Calculated properties

hydroxylated α-cristobalite SiO2(101) (single silanols, 4.9 OH/nm²), band of the symmetric Ru-C stretch of C bonded to O and Ru (one mode per cell) at the reacting site after the step O-H* + RuCpEt(CO)2 → O-Ru(C5H5)(CO)2* + C2H6, 1.6 nm² surface cell by rev-vdW-DF2 (remark: the product may have lower forms) => average length of the stretching bonds 1.875 Å